DD-r2SCANH with spin-orbit coupling run on Zr3O3N2 (Cmcm) finished: excess of the smallest direct bandgap over the fundamental bandgap at the DD-r2SCANH level = 0.14 eV